Simulation summary

We ran HSE06 hybrid DFT on the point defect Sb<sub>Te</sub> (next to 3 Pb and 3 Sn) in Pb<sub>3</sub>SnTe<sub>4</sub> (space group R-3m) (1 of 16 replaced) (remark: doubtful: it includes the strain energy of another functional's geometry) and found that its substitution energy is 1.3 eV. When InVO<sub>4</sub> (indium orthovanadate) (space group I4<sub>1</sub>/a) is calculated with r2SCAN meta-GGA, the formation energy is -2.3 eV per atom. We ran PBEsol+DMFT on PtCo<sub>3</sub>Al<sub>4</sub> (space group P4/mmm) and found that its largest lasting moment of a d shell in the paramagnet is 0.133 μB, its largest instantaneous moment of a d shell is 1.320 μB and its mass enhancement of the quasiparticles is 1.300. We ran BLYP on the (001) surface of Rb2SrSnTe4 (space group I-42m) (19.9 Å film) (remark: doubtful: it includes the strain energy of another functional's geometry) and found that its surface energy is 0.3 J/m². We ran N12 on the (110) facet of MnGa<sub>2</sub>O<sub>4</sub> (manganese gallium oxide) (space group C2/m) (5.7 Å slab) (remark: not the ground state) and found that its largest spin moment on one atom is 4.387 μB. When a (100)-oriented slab of Sc<sub>2</sub>Al<sub>3</sub>Ge<sub>2</sub> (thickness ≈ 10 Å, indices referred to the ordered cell) is calculated with HSE06 hybrid DFT, the density of states within about 0.2 eV of the Fermi level is 0.452 states/eV per atom. We ran HSE06 hybrid DFT on WMo2Cr (space group F-43m) and found that its theoretical band gap is 0.0 eV. When RuCoAl (001) (space group Cmcm) (4.2 Å slab) is calculated with DFT (PBEsol), the work function is 4.8 eV. We ran DFT (PBEsol) on Ga substituting for Si (next to 2 Hf, 2 Mo and 2 Pt) in HfMoPt4Si6 (space group Pm) (1 in 12) and found that its substitution energy is 0.7 eV. When Ga<sub>3</sub>AlSeTe<sub>5</sub> (010) (space group Cm) (8.3 Å slab) is calculated with r2SCAN meta-GGA, the surface energy is 0.3 J/m². We ran r2SCAN meta-GGA on the point defect V<sub>Ga</sub><sup>0</sup> (9-fold site) in Sr<sub>2</sub>IrGa<sub>2</sub> (space group C2/m) (supercell of 30 atoms) and found that its density of states within about 0.4 eV of the Fermi level is 0.630 states/eV per atom. We ran r2SCAN meta-GGA on SnHgS<sub>2</sub> (001) (space group P-1) (9.2 Å slab) and found that its electron affinity is 5.9 eV. When Pd<sub>4</sub>BiAs<sub>3</sub> (010) (space group Imm2) (12.0 Å slab) is calculated with r2SCAN meta-GGA, the density of states within about 0.2 eV of the Fermi level is 0.510 states/eV per atom. When a (100)-oriented slab of MgSnP (roughly 9 angstroms thick, using the ordered phase's crystallographic axes, outermost magnesium atoms replaced by cadmium) is calculated with rVV10, the theoretical band gap is 0.0 eV. We ran DFT-LDA on CdSbO2F (space group P21/m) and found that its hole mass (harmonic mean over directions) is 0.790 m_e. We ran DFT (PBEsol) on Te substituting for Cl (site 1 of 2) in Rb4Cl3Br (space group I4/mmm) (1 in 15) and found that its net spin moment of the cell is 1 μB and its largest spin moment on one atom is 0.708 μB. We ran r2SCAN+SOC on the point defect Rh<sub>V</sub> in B2 VRu (space group Pm-3m) (1 of 16 replaced) and found that its density of states within about 0.4 eV of the Fermi level is 1.137 states/eV per atom. We ran DFT (PBEsol) on Sc<sub>5</sub>AuAl<sub>4</sub> (110) (space group P4/mmm) (9.5 Å slab) and found that its theoretical band gap is 0.0 eV. We ran r2SCAN+SOC on a neutral Hf vacancy (next to 12 Al and 4 Hf) in Hf3WAl8 (space group Cm) (36-atom cell, from the pure elements) (remark: doubtful: it includes the strain energy of another functional's geometry) and found that its formation energy is 3.2 eV. When LuScCu<sub>2</sub>O<sub>2</sub>Se<sub>2</sub> (space group P4mm) is calculated with SevenNet-0 (machine-learned potential), the volume is 15 Å³ per atom. When In<sub>3</sub>AlSb<sub>4</sub> (100) (space group C2/m) (21.0 Å slab) is calculated with DFT (PBEsol), the density of states within about 0.2 eV of the Fermi level is 0.498 states/eV per atom. We ran r2SCAN meta-GGA on Cd<sub>2</sub>SeS (space group Cmmm) and found that its bulk modulus is 52 GPa. We ran r2SCAN meta-GGA on a neutral In interstitial in Ir4InSe8 (space group I-4m2) (26-atom cell) and found that its density of states within about 0.4 eV of the Fermi level is 0.146 states/eV per atom. We ran DFT-LDA on the point defect Mg<sub>Al</sub> (site 4 of 6) in Al<sub>3</sub>AsSb<sub>2</sub> (space group Pm) (1 of 12 replaced) (remark: doubtful: it includes the strain energy of another functional's geometry) and found that its substitution energy is 0.3 eV. We ran r2SCAN meta-GGA on orthorhombic LuFeO<sub>3</sub> (100) (11.0 Å slab) and found that its electron affinity is 4.5 eV. When a neutral Sc vacancy in Sc2IrCu (space group Fm-3m) (32-atom cell, from the pure elements) is calculated with r2SCAN meta-GGA, the formation energy is 3.2 eV. When a (100)-oriented slab of MgPt<sub>2</sub>In (thickness ≈ 8 Å, indexed as {110} in the underlying tetragonal cell, Al substituted for the outermost In) is calculated with MS-PBEl, the density of states within about 0.2 eV of the Fermi level is 0.427 states/eV per atom. When the point defect Ga<sub>Zn</sub> (site 3 of 3) in MgCu<sub>4</sub>Zn<sub>3</sub> (space group P4/mmm) (1 of 12 replaced) is calculated with r2SCAN meta-GGA, the density of states within about 0.4 eV of the Fermi level is 0.245 states/eV per atom. We ran HSEsol on Ti<sub>2</sub>RuCoSi<sub>2</sub> (100) (space group Pmn2<sub>1</sub>) (7.6 Å slab) and found that its density of states within about 0.2 eV of the Fermi level is 0.456 states/eV per atom. When V<sub>8</sub>Ir (110) (space group I4/mmm) (12.6 Å slab) is calculated with HISS, the density of states within about 0.2 eV of the Fermi level is 0.724 states/eV per atom. We ran r2SCAN meta-GGA on hcp barium metal and found that its density of states within about 0.2 eV of the Fermi level is 1.597 states/eV per atom and its mean Fermi velocity is 2.533 10⁵ m/s. When the (110) surface of Pd3Ni2 (space group C2/c) (8.2 Å film) is calculated with r2SCAN meta-GGA (remark: doubtful), the density of states within about 0.2 eV of the Fermi level is 0.719 states/eV per atom.